Computed values

Formula; System; Functional; Remark; Result
surface reaction Si(CH₃)₂(OC(CH₃)(CHC(CH₃)(O)))(ads) → Si(CH₃)(OC(CH₃)(CHC(CH₃)(O)))(ads) + CH₃(ads) on Ru(0001); -; rev-vdW-DF2; not checked against measurements; reaction energy for separately adsorbed reactants and products -0.45 eV
reaction AlF* + H* → Al* + HF* on Al/Rh-terminated RhAl(110); -; rev-vdW-DF2; this method puts whole depositions too far uphill; reaction energy for separately adsorbed reactants and products 2.49 eV
CCHCHC* → CHCHC* + C* step on silicon-terminated C54-TiSi₂(111); -; RPBE//rev-vdW-DF2; "not checked against measurements; the surface itself rearranges"; reaction energy for separately adsorbed reactants and products 0.06 eV
amorphous TiO₂ surface with an OH density of 4.1 nm⁻²; reaction O-H* + Ru(cymene)(chd) → O-Ru(chd)(cymene·H)* (Ru(cymene)(chd) = (1,3-cyclohexadiene)(p-cymene)ruthenium), A = 1.46 nm² per cell; rev-vdW-DF2//r2SCAN+rVV10; "not checked against measurements; one patch of a glass that a learned potential made"; reaction energy before product desorption, relative to the separated reactants -0.77 eV
Al(CH₃)₃F* → Al(CH₃)₃* + F* on Al/Ir-terminated IrAl(110); -; r2SCAN+rVV10//rev-vdW-DF2; "this method puts whole depositions too far uphill; a bond is so stretched that an adsorbate may be little more than its pieces"; reaction energy for separately adsorbed reactants and products 1.04 eV
the reaction Ir(acac)* + H* → Ir* + Hacac* on Si-terminated IrSi(011) (axes b < a < c); Hacac: acetylacetone (enol), acac: acetylacetonate; r2SCAN+rVV10//rev-vdW-DF2; this method puts whole depositions too far uphill; reaction energy for separately adsorbed reactants and products 0.72 eV
clean (111) surface of copper; "reaction RuO4 → RuO4* (between the inhibitors) at a full inhibitor layer of benzotriazole (bound by benzotriazole → C6H4N3* + ½ H2; 4.7 per nm²), A = 1.48 nm² per cell"; rev-vdW-DF2//r2SCAN+rVV10; "not checked against measurements; the inhibitors move aside, over an unknown barrier"; reaction energy before product desorption, relative to the separated reactants -1.84 eV
H-terminated Si(001)-(2×1) under −1.5% in-plane strain; reaction SiH2(g) + H* → SiH3* (insertion in a surface bond) at a surface Si atom, A = 2.29 nm² per surface cell; RPBE//r2SCAN+rVV10; "not checked against measurements; a structure isn't fully relaxed"; reaction energy ΔE, separated reactants → product -2.46 eV
the reaction NH3* + O* → NH2* + OH* on Mo(321); -; optB88-vdW//rev-vdW-DF2; not checked against measurements; reaction energy for separately adsorbed reactants and products -0.53 eV
*CH₃CCH → *CH₃CC + *H on Mo₅Si₃(110) (Si-terminated); -; r2SCAN+rVV10//rev-vdW-DF2; not checked against measurements; reaction energy for separately adsorbed reactants and products 0.38 eV
α-AlF3(01-12) with one added AlF3 unit; "ligand transfer F* + SiCl4 → Cl* + SiFCl3, which hands Cl to the added Al atom (originally bonded to 5 F; already with 2 Cl in place of as many F), 1.92 nm² cell"; HSE06-D3(BJ)//r2SCAN+rVV10; "not checked against measurements; a state may be metastable"; reaction energy from the separated reactants to the separated products, in the surface's lowest form found -0.11 eV
reaction Al(N(CH3)2)(EtCp)* → Al(EtCp)* + N(CH3)2* on Al/Ni-terminated NiAl(110); -; r2SCAN+rVV10//rev-vdW-DF2; this method puts whole depositions too far uphill; reaction energy for separately adsorbed reactants and products 0.34 eV
C6* chain cleavage to CCCC* and C2* over Al/Co-terminated CoAl(110); chain-C6: a chain of bare carbon atoms; RPBE//rev-vdW-DF2; "not checked against measurements; the program warned about an electronic state"; reaction energy for separately adsorbed reactants and products 0.31 eV
amorphous SiO_x network with stoichiometry x = 1.5 (represented by Si₄₄O₆₆); reaction Si-O + H2O → Si-OH + H-O of one molecule with one Si-O bond, one bond chosen as representative, 1.63 Å long, coordination 4 O at the attacked Si and 2 Si at the leaving O, angle at that O 156°; PBE0-D3(BJ) on r2SCAN+rVV10 geometries; "the same calculation in r2SCAN+rVV10 missed its lab check on reaction energies; the glass is a bond-switching model"; E(product) − E(empty glass) − E(free molecule) 0.48 eV
amorphous MoO3 with 4.1 OH per nm² (a model of molybdenum's native oxide); reaction OH* + AcOH → OAc* + H2O (AcOH = acetic acid), 1.46 nm² cell; optB88-vdW//r2SCAN+rVV10; "not checked against measurements; one patch of a glass that a learned potential made"; "reaction energy before product desorption, relative to the separated reactants -0.58 eV; E(separated products) − E(separated reactants) -0.05 eV; energy required to desorb the gaseous product 0.53 eV"
(CH₃)₃CN* → CH₃C(CH₂)(CH₃)N* + H* on Si-terminated tetragonal MoSi₂(112) with 16.9 preadsorbed Si atoms/nm²; in-plane cell area 1.24 nm²; RPBE//rev-vdW-DF2; "not checked against measurements; the surface itself rearranges; the layer rearranges into a lower form than its reference; the layer has a lower arrangement that the search missed"; reaction energy for separately adsorbed reactants and products -0.44 eV